| crystal | symmetry | functional | result |
|---|---|---|---|
| hexagonal delafossite copper scandium oxide | - | r²SCAN+U | magnetic moment 0.00 μB/atom |
| TlAlSe3 | Cc | r²SCAN+rVV10 | formation energy per atom -0.60 eV per atom |